formula	space group	method	result
NbFe₄Si₂	P4₂/mnm	r²SCAN	principal EFG component Vzz at the Si site 2.00 ×10²¹ V/m²; silicon electric field gradient (EFG) asymmetry parameter 0.86
SrC	C2/m	r2SCAN+rVV10	principal EFG component Vzz at the Sr site -4.90 ×10²¹ V/m²; strontium electric field gradient (EFG) asymmetry parameter 0.92; absolute value of eQV_zz/h at the strontium nucleus 36.2 MHz; highest zero-field quadrupole resonance frequency of the Sr nuclei 5.59 MHz; principal EFG component Vzz at the C site -6.38 ×10²¹ V/m²; carbon electric field gradient (EFG) asymmetry parameter 0.03
BaScSb	P4/nmm	r2SCAN+rVV10	principal EFG component Vzz at the Ba site 1.08 ×10²¹ V/m²; barium electric field gradient (EFG) asymmetry parameter 0.00; absolute value of eQV_zz/h at the barium nucleus 6.19 MHz; highest zero-field quadrupole resonance frequency of the Ba nuclei 3.09 MHz; principal EFG component Vzz at the Sc site 1.10 ×10²¹ V/m²; scandium electric field gradient (EFG) asymmetry parameter 0.00
Sc₂Mn₂Sn₂C	C2/m	r²SCAN	principal EFG component Vzz at the Sc site 3.65 ×10²¹ V/m²; scandium electric field gradient (EFG) asymmetry parameter 0.49; absolute value of eQV_zz/h at the scandium nucleus 19.4 MHz; highest zero-field quadrupole resonance frequency of the Sc nuclei 4.06 MHz; principal EFG component Vzz at the Mn site -6.25 ×10²¹ V/m²; manganese electric field gradient (EFG) asymmetry parameter 0.14
CoRhAsO₆	P3̄1c	r2SCAN+U	principal EFG component Vzz at the Co site 7.38 ×10²¹ V/m²; cobalt electric field gradient (EFG) asymmetry parameter 0.00; absolute value of eQV_zz/h at the cobalt nucleus 74.9 MHz; highest zero-field quadrupole resonance frequency of the Co nuclei 16.1 MHz; principal EFG component Vzz at the Rh site 1.38 ×10²¹ V/m²; rhodium electric field gradient (EFG) asymmetry parameter 0.00
Sc₅ZrC₄	C2/m	r²SCAN	principal EFG component Vzz at the Zr site -1.33 ×10²¹ V/m²; zirconium electric field gradient (EFG) asymmetry parameter 0.33; absolute value of eQV_zz/h at the zirconium nucleus 5.64 MHz; highest zero-field quadrupole resonance frequency of the Zr nuclei 1.66 MHz
KEuVSe₄	P2₁/m	r2SCAN+rVV10	principal EFG component Vzz at the K site 0.49 ×10²¹ V/m²; potassium electric field gradient (EFG) asymmetry parameter 0.74; absolute value of eQV_zz/h at the potassium nucleus 0.717 MHz; highest zero-field quadrupole resonance frequency of the K nuclei 0.390 MHz; principal EFG component Vzz at the Eu site 7.32 ×10²¹ V/m²; europium electric field gradient (EFG) asymmetry parameter 0.70
MgIn2Sn6	C2/m	r²SCAN	principal EFG component Vzz at the Mg site 3.57 ×10²¹ V/m²; magnesium electric field gradient (EFG) asymmetry parameter 0.03; absolute value of eQV_zz/h at the magnesium nucleus 17.2 MHz; highest zero-field quadrupole resonance frequency of the Mg nuclei 5.15 MHz; principal EFG component Vzz at the In site -7.23 ×10²¹ V/m²; indium electric field gradient (EFG) asymmetry parameter 0.01